DFT results

| Compound | Space group | Case | Theory | Remark | Result |
|---|---|---|---|---|---|
| triclinic AgSc₁₅O₁₆(SeO₃)₈ | P1, no. 1 | - | r2SCAN meta-GGA | - | formation energy from the elements -2.59 eV atom⁻¹ |
| trigonal KSr₂NClF | P3m1, no. 156 | - | HSEsol | - | net magnetic moment μ 0.00 μ_B/atom |
| triclinic V₂W₃MoO₁₇ | P-1, no. 2 | - | r2SCAN meta-GGA | - | formation energy from the elements -2.25 eV atom⁻¹ |
| orthorhombic BaTbCuSeS₂ | Cmcm, no. 63 | - | r2SCAN meta-GGA | - | crystal density 5.65 g/cm³; decomposition energy ΔEd (compound minus competing phases) 20 meV atom⁻¹ |
| UPt5 | F-43m | - | r2SCAN meta-GGA | the magnetic order is undecided | largest atomic magnetic moment 1.62 Bohr magnetons; spontaneous magnetization 0.14 T; absolute value of the spin polarization at EF 4 % |
| trigonal TmCu₃I₃Cl₃ | P31m, no. 157 | - | r2SCAN meta-GGA | 4f moments left out | net magnetic moment μ 0.00 μ_B/atom |
| CaSb2O4 | P42/mbc | (210) surface | r2SCAN meta-GGA | - | γ_surf 0.48 J/m² |
| tetragonal Nb₄O₅ | P4₂/nmc, no. 137 | - | r2SCAN meta-GGA | - | ferromagnetic stabilization energy relative to the lowest competing magnetic order -13 meV per magnetic atom |
| cubic Ga₄Si₃P₃N₁₃ | P-43n, no. 218 | - | DFT (PBEsol) | - | net magnetic moment μ 0.00 μ_B/atom |
| triclinic Si₄B₂O₁₁ | P-1, no. 2 | - | r2SCAN+rVV10 | - | net magnetic moment μ 0.00 μ_B/atom |
| CaGa2O4 | Pna21 | - | r2SCAN meta-GGA | - | shallow-donor binding energy in the hydrogenic effective-mass approximation 57.0 meV; effective Bohr radius of a hydrogenic donor 11.2 Å; ε_static (point-charge screening) 11.4 |
| M-type lutetium tantalate | - | - | r2SCAN meta-GGA | - | formation energy from the elements -3.52 eV atom⁻¹ |
| cubic Mn₇Al₁₇O₃₂ | P-43m, no. 215 | - | r2SCAN meta-GGA | - | largest atomic magnetic moment 3.92 Bohr magnetons; spontaneous magnetization 0.11 T; absolute value of the spin polarization at EF 50 %; ferromagnetic stabilization energy relative to the lowest competing magnetic order -28 meV per magnetic atom |
| monoclinic MnFe₅Si₄ | C2/m, no. 12 | - | r2SCAN meta-GGA | - | net magnetic moment μ 0.00 μ_B/atom |
| double perovskite La₂CoTiO₆ | - | - | r2SCAN+U | - | V/N 12.4 A^3/atom |
| Ba23YBiTh7S56 | Amm2 | - | HSE06 hybrid DFT | - | calculated electronic band gap Eg with SOC included 1.49 eV |
| hexagonal Zn₂Ga₂O₅ | P6₃/mmc, no. 194 | - | r2SCAN meta-GGA | - | compression modulus 184 GPa |
| orthorhombic ZrIrSi(201) surface | Pnma, no. 62 | - | r2SCAN meta-GGA | - | γ_surf 2.37 J/m² |
| tetragonal GaAl₂Sb₃ | I-4m2, no. 119 | - | r2SCAN meta-GGA | - | shallow-donor binding energy in the hydrogenic effective-mass approximation 9.9 meV; effective Bohr radius of a hydrogenic donor 56.2 Å; ε_static (point-charge screening) 13.0 |
| orthorhombic ordered Rb₀.₅Na₀.₅AlSi(001) surface | Pmma, no. 51 | - | r2SCAN meta-GGA | - | workfunction 1.40 eV |
| Cu2InGaO4 | P-3m1 | - | HSE06 hybrid DFT | - | calculated smallest valence-to-conduction band separation at the same k-point 3.02 eV; crystal density 6.32 g/cm³; decomposition energy ΔEd (compound minus competing phases) 53 meV atom⁻¹ |
| rhombohedral Os₄PoTe₇ | R3, no. 146 | - | r2SCAN+rVV10 | - | net magnetic moment μ 0.00 μ_B/atom |
| cubic Cu₆WSiSe₈ | F-43m, no. 216 | - | r2SCAN+rVV10 | - | weighted surface energy of the Wulff shape 0.46 J/m²; Wulff shape flatness 1; particle elongation (Gibbs–Wulff construction) 1; sphericity of the Wulff shape 0.90; nanoparticle formation energy (size 5 nm) -0.274 eV atom⁻¹ |
| ScHf4Ti4N11 | P-1 | - | r2SCAN meta-GGA | - | crystal density 8.01 g/cm³; decomposition energy ΔEd (compound minus competing phases) 106 meV atom⁻¹; E_coh 6.83 eV atom⁻¹; density of states at the Fermi level 0.20 per eV per atom |